Simulation summary

compound & symmetry & system & theory & remark & result \\
\hline
H at an interstitial site in amorphous In-Ga-Mg oxide (In:Ga:Mg = 1:1:1 at. ratio) & - & site-averaged (4 sites), 2 In around each site & HSE06 & a learned potential made the glass; probably too shallow; leaves out levels buried in the valence band & occupied KS level of H measured from the conduction-band minimum, q = -1 -2.29 eV \\
substitutional defect Nb_Zr in an unsupported 1T-ZrSe$_2$ sheet one monolayer thick & - & - & HSE06 & depends on the cell's size; such values missed their lab check & acceptor level (0/−1) above E$_v$ 0.96 eV; acceptor level (0/−1) below E$_c$ 0.24 eV; CTL (0/-1) w.r.t. vacuum -5.21 eV \\
Si & - & defect pair of an Au substitutional and vanadium at an interstitial site, charge 0, spin 1, about C3v symmetry, nucleus: Si with 3 Si at 2.32 to 2.33 Å and 1 Au at 2.34 Å, 4.92 Å from the atom with the most spin & r2SCAN on HSE06 geometries & - & Voronoi atomic spin population ρ -0.104 electrons \\
amorphous In-Ga-Zn oxide (In:Ga:Zn = 1:4:1) & - & H atom (neighbours In at 1.83 Å (which has 5 O), Ga at 1.84 Å (4 O); nearest O at 2.32 and 2.53 Å) at an O vacancy holding two H (charge 0; as two H on metals; the missing O was bonded to 1 In, 1 Ga and 2 Zn; nearest metals Zn at 1.9 Å, Zn at 2.0 Å, In at 2.2 Å, Ga at 2.3 Å and Ga at 3.6 Å) & r²SCAN & such values missed their lab check, which had only other elements; a learned potential made the glass; includes a lasting rearrangement of the glass & ²H quadrupole coupling constant C_Q 0.068 MHz; quadrupolar asymmetry 0.09 \\
a-C:H (36% H) containing one added Co atom & - & charge 0 e, most stable site in each amorphous cell, cell-averaged & HSE06 on r2SCAN geometries & not checked against measurements; the glass is a bond-switching model; charge or spin leaves the guest in some cells; the glass settled further in some cells & solution energy relative to a free Co atom -1.94 eV \\
gaseous Sn(CH3S)Cl & - & - & ωB97X-D3(BJ) & - & molecular dipole moment 1.08 D \\
θ-Al2O3 & C2/m & N on O's site next to a vacancy of Al, charge -2, spin 1, on the Al site with 4 O at a mean 1.77 Å and the O site with 3 Al at a mean 1.83 Å, about Cs symmetry, nucleus: Al with 4 O at 1.75 to 1.81 Å, 4.05 Å from the atom with the most spin & PBEsol on HSE06 geometries & - & ²⁷Al quadrupolar coupling constant 5.94 MHz; Voronoi atomic spin population ρ 0.007 electrons \\
gaseous RhCp(vtms) & - & name: (cyclopentadienyl)(vinyltrimethylsilane)rhodium & ωB97M-V//ωB97X-D3(BJ) & - & energy change on structural relaxation of the cation after vertical ionization -0.34 eV \\
amorphous In-Ga-Zn oxide (In:Ga:Zn = 2:1:1) & - & O atom (bonded to 1 In and 2 Ga; 2.57 Å from the defect) at interstitial H (charge -1; as a hydroxyl; nearest metals Ga at 2.2 Å, Zn at 2.3 Å, In at 2.4 Å, In at 3.0 Å and In at 3.0 Å) & LAK on r2SCAN geometries & such values missed their lab check; a learned potential made the glass; it may ionize in a larger cell; metals trap two of the electrons, and in HSE06 such forms are almost never as stable as charge +1 & ¹⁷O NMR quadrupolar coupling parameter C_Q 5.24 MHz \\
a-InZnO (In:Zn = 1:1) & - & O atom (of a hydroxyl; neighbours In at 2.13 Å (which has 6 O), In at 2.24 Å (6 O); H at 0.975 Å; 0.98 Å from the defect) at interstitial H (charge +1; as a hydroxyl; nearest metals In at 2.6 Å, In at 2.6 Å, In at 2.8 Å, Zn at 2.9 Å and Zn at 3.1 Å) & HSE06 ΔSCF on r2SCAN geometries & a learned potential made the glass; without the cell's charged background, about 0.2 eV higher per unit of positive charge & core-electron binding energy shift ΔCEBE of O 1s from the O mean in the defect-free film 1.51 eV \\
the product complex of the gas-phase protolysis Si(OCH3)3(OH) + H2O → Si(OCH3)2(OH)2 + CH3OH & - & singlet & ωB97X-D3(BJ) & - & hydrogen–oxygen distance for the bond that the reaction forms 0.97 Å; H-O Mayer bond order (bond formed by the reaction) 0.95 \\
pristine (111) facet of Rh & - & ordered monolayer of the phosphonic acid C12H24F3O3P (R-PO(OH)2 → RPO3H* + ½ H2, R = 12,12,12-trifluorododecyl) & rev-vdW-DF2 & this kind of calculation missed its lab check & grafting density σ with minimum energy per molecule (σ = 3.22, 4.02 or 4.6) 4.02 molecules/nm² \\
aq. H$_2$O$_2$ oxidation of InCl$_2$(H$_2$O)-SbH$_2$ (In-Sb bond, InSb cluster model) & - & with 3 extra water molecules treated explicitly, 1 mol L⁻¹ etchant, oxidation via a multistep mechanism & ωB97M-V/C-PCM//B3LYP-D4 & this method missed its lab check; the metal has fewer neighbors than in many solids, so may react far more easily than its film; the metal may hold too few waters; ωB97M-V's barriers on metals are below measured ones & log10 of the Eyring rate constant per bond (s⁻¹) at 25 °C and 1 M etchant -6.9 \\
5-layer stack of H-MoTe2 in AbA BcB CaC BcB AbA stacking & - & anion positions in capital letters, lowest atomic plane first & rev-vdW-DF2 & not checked against measurements & a (fixed at the monolayer value) 3.523 Å; electrostatic potential step Δφ across the slab (vacuum above minus below) 0.0 mV; vertical electric polarisation P_2D (upwards taken as positive) 0.000 pC/m \\
thermal ALD of TiSi on Si-terminated TiSi(210) (axes b < c < a) from TiCpCl3, then SiH4, then H2 & - & doses: 10 Pa for 2 s then 100 Pa for 10 s then 100 Pa for 10 s, with 5 s purges & a mean-field microkinetic model on r2SCAN+rVV10//rev-vdW-DF2 (worse than guessing on published processes) & this model missed its lab check; the model has no sink for the precursor's carbon, so any that stays limits growth; some by-products' volatility is assumed; no growth of TiSi; that may be false, as this functional puts deposition too far uphill & net Si loading per cycle at T = 100 °C 0.00 atoms/nm²; net Ti loading per cycle at T = 100 °C 0.00 atoms/nm² \\
the reaction CH3Br* → CH3* + Br* on Si/Ti-terminated C54-TiSi2(131) (axes a < b < c) & - & - & harmonic transition-state theory on RPBE//rev-vdW-DF2 & - & 200 °C forward rate constant, log10(k/s⁻¹) 6.3; 300 °C forward rate constant, log10(k/s⁻¹) 7.5; 400 °C forward rate constant, log10(k/s⁻¹) 8.3; 300 °C reverse rate constant per site at unit coverages, log10(k/s⁻¹) -6.1; log10 of the probability of reaction per surface impingement from the gas at 300 °C -4.7 \\
4H-SiC & - & nearest-neighbor Al$_{\mathrm{Si}}$–B$_{\mathrm{C}}$ pair, 4H polytype, charge +1, spin 1/2, on the hexagonal site of Si and the quasi-cubic site of C, about Cs symmetry, nucleus: B with 3 Si at 1.93 to 1.96 Å and 1 Al at 2.38 Å, part of the defect and with the most spin & PBEsol on HSE06 geometries & this charge is never the stable one; probably depends on the cell's size & isotropic hyperfine parameter a for ¹¹B 4.04 MHz; ¹¹B anisotropic hyperfine constant b (A∥ = a + 2b) 9.00 MHz; ¹¹B quadrupolar coupling constant C$_Q$ 4.23 MHz; Voronoi atomic spin population ρ 0.123 electrons \\
C & Fd-3m & N on C's site next to a vacancy of C, net spin 2 μB at charge -1 and 1 μB at charge -2 & DD-r2SCAN & such values missed their lab check & lattice relaxation energy in charge state -1, starting from the relaxed structure of charge state -2 0.11 eV; Huang–Rhys factor in charge state -1, starting from the geometry of charge state -2 1.3; effective phonon frequency ħΩ for charge state -1 in the -1/-2 configuration coordinate diagram 82 meV; lattice relaxation energy in charge state -2, starting from the relaxed structure of charge state -1 0.11 eV; Huang–Rhys factor in charge state -2, starting from the geometry of charge state -1 1.3; effective phonon frequency ħΩ for charge state -2 in the -1/-2 configuration coordinate diagram 85 meV \\
magnesium oxide MgO & - & nearest-neighbor Ga$_{\mathrm{Mg}}$–Ti$_{\mathrm{Mg}}$ pair, charge 0, spin 1/2, about C2v symmetry, nucleus: Mg with 6 O at 2.01 to 2.12 Å, 5.0 Å from the atom with the most spin, mean of 2 alike & DD-PBE0 on HSE06 geometries & this charge is never the stable one & ²⁵Mg quadrupolar coupling constant C$_Q$ -5.18 MHz; Voronoi atomic spin population ρ -0.001 electrons \\
Si(001)–Si$_4$O$_5$N$_2$ interface & - & O atom (bonded to 2 Si at 1.61 to 1.64 Å with an angle of 152°; 3.4 Å from the defect's centre; 0.6 Å into the amorphous Si4O5N2 from the interface) at an O vacancy with added H (charge +1; 0.1 Å into the Si from the interface) in a stack & HSE06 ΔSCF & atoms' shifts narrowly missed their lab check; one small model of the interface & E$_B$(O 1s, with defect) − E$_B$(O 1s, same atom without defect) 0.73 eV \\
AlSb & F-43m & interstitial O, charge -2 & PBEsol (partly with r2SCAN force constants) + T-matrix & not checked against measurements; the defect's scattering is probably a little low; a charged defect's resonance can depend on the cell's size & lowest phonon scattering resonance frequency (sharp or broad) from phase-shift analysis 2.8 THz \\
solid Nd(ptac)3(bipy) & - & molecular crystal, space group P-1, 2 formula units per primitive cell & rev-vdW-DF2 & this method missed its lab check on differences between like compounds; this functional's sublimation energies depend on the pseudopotentials & sublimation energy excluding zero-point and thermal contributions 212.8 kJ/mol; sublimation enthalpy at 298 K, estimated as the static lattice energy magnitude minus 2RT 207.8 kJ/mol; negative of the intermolecular contribution to the lattice energy (−U$_{inter}$) 229.9 kJ/mol; energy change on relaxing an isolated molecule from its crystal geometry -17.1 kJ/mol \\
InGaAs2 & - & recoiling Ga atom, CuAu-ordered zinc blende structure, bonded to 4 As, 144-atom cell at 0 K, kicked about 3° off [111], 5° from pointing at a bonded neighbour, on a line that passes 0.2 Å from the As atom 2.5 Å ahead & r2SCAN molecular dynamics & not checked against measurements; from the kinematics of one head-on collision with a free atom & threshold Xe ion energy for any lasting displacement damage 13.8 eV; E$_{min}$ of electrons to transfer E$_d$ (any surviving defect) 306 keV \\
H$_2$ adsorption on the Ru/Si-terminated CsCl-type RuSi(110) surface bearing 15.4 F per nm² & - & surface cell area 0.97 nm² & rev-vdW-DF2 & the surface itself rearranges; the layer rearranges into a lower form than its reference; an adsorbed state may be short-lived; the layer has a lower arrangement that the search missed; the search may have missed a lower arrangement of the layer; may include a further rebuilding of the surface; the layer is metastable & shortest H–Ru bond length between adsorbate and surface 1.74 Å; d(H–H) in the adsorbate 0.90 Å \\